ordered Sn0.5Si0.1Ge0.4 in Cm, #8
functional: optB88-vdW
remark: doubtful: it includes the strain energy of another functional's geometry
ΔH_mix relative to SnGe (Cm) and SnSi (Cm): 5.696 meV per atom